Simulation summary

formula, space group, case, functional, remark, result
"splitting off of C from adsorbed CCN, leaving adsorbed CN, on Si-terminated tetragonal WSi2(112)", -, -, harmonic transition-state theory on optB88-vdW//rev-vdW-DF2, the same calculation in rev-vdW-DF2 missed its lab check on barriers, log10 k_f(200 °C) in s⁻¹ -3.1; log10 k_f(300 °C) in s⁻¹ -0.2; log10 k_f(400 °C) in s⁻¹ 1.9
zinc-blende GaP, F-43m, C on Ga's site, DD-RSH-CAM, this method missed its lab check, most positive thermodynamically stable charge state 1 e
an adatom of Bi on free-standing monolayer 1T-HfSe2, -, -, r2SCAN+rVV10+SOC, depends on the cell's size; such values missed their lab check, acceptor ionization energy (1−/0) 1.23 eV; charge-state transition level (1−/0) under the CBM -0.44 eV; (0/-1) charge transition level relative to the vacuum level -4.49 eV
ScSi, Cmcm, Si on Sc's site paired with one Sc vacancy, RPBE + transition-state theory with r2SCAN vibrations, the same calculation in r2SCAN missed its lab check on diffusion in compounds; its lowest form is 2 × Sc vacancy plus Si interstitial; a lower path may exist, "log10(D_defect,b / cm² s⁻¹) at 300 °C -18.0"
amorphous Ga-Zn-O with Ga:Zn = 2:1, -, "Ga atom (bonded to 4 O; 3.42 Å from the defect) at interstitial H (charge +1; as a hydroxyl; nearest metals Ga at 2.2 Å, Ga at 2.3 Å, Ga at 2.6 Å, Ga at 2.8 Å and Ga at 3.4 Å)", r²SCAN, such values missed their lab check; a learned potential made the glass, C_Q (e²qQ/h) of ⁷¹Ga 15.4 MHz; electric-field-gradient (EFG) asymmetry η 0.88
"K/1T-HfSe2 monolayer with one upper-face Se monovacancy (one K atom, no substrate)", -, -, RPBE on r2SCAN+rVV10 geometries, the same calculation in r2SCAN+rVV10 missed its lab check; a site away from the opening is lower, "binding energy at the most stable site, relative to the free atom (positive = bound) 1.95 eV; lowest-energy-site energy with respect to an adatom on the pristine monolayer 0.24 eV"
the gas-phase reaction [Al(OSiMe3)3]2 → 2 Al(OSiMe3)3, -, -, PBE0-D3(BJ), not checked against measurements, 298 K dissociation enthalpy 307.6 kJ/mol; reaction entropy at a temperature of 298 K and a pressure of 1 bar 246 J/(mol K)
bare Cu(111) surface, -, "reaction Ru(EtCp)2 → C14H17Ru* + H* (by C-H scission; Ru(EtCp)2 = bis(ethylcyclopentadienyl)ruthenium) at a full inhibitor layer of butanethiol (bound by BuSH → C4H9S* + ½ H2; 6.1 per nm²), less one molecule per cell,, 1.48 nm² periodic slab model", r2SCAN+rVV10, an unconfirmed saddle, QTAIM charge of the reacting Cu atom at the transition state 0.19 e; QTAIM charge of the reacting C atom at the transition state -0.19 e; QTAIM charge of the reacting H atom at the transition state -0.13 e
amorphous WO3 with 4.1 OH/nm² (model of the native oxide on W), -, "reaction Mo(C6H6)2 → C12H11Mo* + H* (by C-H scission), supercell area 1.46 nm², p_gas = 10 Pa", transition-state theory on r2SCAN+rVV10, "this method missed its lab check on sticking probabilities; a higher saddle may lie on the way; a lower path may exist; an electron probably moves on adsorption; may be too low, as electrons probably enter the slab's coarsely sampled conduction band; one patch of a glass that a learned potential made; the adsorbed molecule is an ion; the path was followed in a higher electronic state; with estimated vibrations", log10(ν / s⁻¹) of the reaction out of the adsorbed state at 250 °C 12.3; log10 of the rate constant from the adsorbed state in s⁻¹ at 250 °C -4.2
pristine W(110), -, "F atom (bonded to Hf, and to W of the surface; one of 3 alike) of intact adsorbed HfF4, at a coverage of 0.88/nm²", r2SCAN on r2SCAN+rVV10 geometries, -, "ground-state q_Bader(F) -0.75 e; Bader charge on core-ionised F, counting the hole's positive charge -0.05 e; extra electrons in the adsorbate's Bader volumes with the core hole relative to the ground state (overestimate of charge transfer) 0.53; max–min spread in initial-state F 1s chemical shifts among like atoms 0.09 eV"
GaAs, F-43m, "interstitial Cu at the As-core 90° Lomer dislocation, Burgers vector 1/2⟨110⟩, line along ⟨110⟩, glide plane (001), core structure: 5/7 ring, one defect per 16.0 Å of line", HSE06 on r2SCAN geometries, "the same calculation in r2SCAN missed its lab check in Si; includes the potential of a charged line, which depends on the cell; the crystal between the cell's cores is strongly sheared", "defect–dislocation binding energy (>0 attractive), Fermi level 47% up the band gap, core charge -1, bulk charge +1 0.24 eV; defect–dislocation interaction energy at defect charge q = +1, with attraction counted as positive 0.10 eV"
AlH(CH3)(a) → Al(CH3)(a) + H(a) on NiAl(110)-Al/Ni, -, -, harmonic transition-state theory on r2SCAN+rVV10//rev-vdW-DF2, the same calculation in rev-vdW-DF2 missed its lab check on barriers, "log10 k_f(200 °C) in s⁻¹ 12.7; log10 k_f(300 °C) in s⁻¹ 12.8; log10 k_f(400 °C) in s⁻¹ 12.9; log10 of the reverse rate coefficient in s⁻¹ per surface site at 300 °C, for unit coverages of the reacting species 11.2"
gas-phase reaction MoOF3 + H2 → Mo(O)HF2 + HF, -, -, transition-state theory on CCSD(T)//PBE0-D3(BJ), not checked against measurements, "log10(k_obs/s⁻¹) under pseudo-first-order conditions, 100 Pa co-reactant, 200 °C -6.8; log10(k_obs/s⁻¹) under pseudo-first-order conditions, 100 Pa co-reactant, 300 °C -5.0; log10(k_obs/s⁻¹) under pseudo-first-order conditions, 100 Pa co-reactant, 400 °C -3.7"
porous organosilicate glass (SiCOH) with a CH3:Si ratio of 2:3 (Si27C18O45H54 model), -, "reaction Si-O + H2 → Si-H + H-O of one molecule with one Si-O bond, at the product geometry following scission of a representative 1.62 Å bond in a 139° Si–O–Si linkage, attacked Si originally attached to 3 O and 1 C, leaving-group O to 2 Si", r2SCAN+rVV10, the glass is a bond-switching model, Si···O separation of the attacked centre and the leaving atom 3.31 angstrom; distance between the attacked Si and the attacking H of the molecule 1.48 angstrom; r(attacking H···transferred H) 2.91 angstrom; distance d(O–H) between the leaving and transferred atoms 0.97 angstrom
amorphous InGaZnO4, -, "Ga atom (bonded to 4 O; 2.75 Å from the defect) at interstitial H (charge -1; as a hydroxyl; nearest metals Ga at 2.4 Å, In at 2.6 Å, Ga at 2.7 Å, Zn at 2.8 Å and In at 3.3 Å)", r²SCAN, "such values missed their lab check; a learned potential made the glass; it may ionize in a larger cell; metals trap two of the electrons, and in HSE06 such forms are almost never as stable as charge +1", C_Q (e²qQ/h) of ⁷¹Ga -16.4 MHz; electric-field-gradient (EFG) asymmetry η 0.46
NO adsorbed on the β-Si3N4(0001) surface bearing 6.0 F and 6.0 NH groups per nm², -, "adsorbed without dissociation, 0.67/nm²", r2SCAN+rVV10, -, adsorption-induced deformation energy of the surface 0.01 eV; adsorbate deformation energy 0.00 eV; interaction energy of the deformed adsorbate and surface -0.22 eV; nonlocal vdW term of the adsorption energy -0.10 eV; adsorption ΔZPE 0.02 eV; highest harmonic wavenumber of the adsorbate 1967 cm^-1